Computed values

Q: What does r2SCAN give for a Zn atom (bonded to 4 O; to 5 O without the defect; 2.51 Å from the defect) at an O vacancy holding one H (charge +1; as H on metal; the missing O was bonded to 1 In, 2 Ga and 1 Zn; nearest metals Ga at 1.9 Å, Ga at 2.2 Å, In at 2.3 Å, Zn at 2.5 Å and Ga at 3.0 Å) in a-InGaZnO4 at a low density of 4.75 g/cm³ (remark: such values missed their lab check; a learned potential made the glass)?
A: The ⁶⁷Zn quadrupolar coupling constant C_Q is -21.9 MHz and the quadrupolar asymmetry parameter η_Q is 0.55.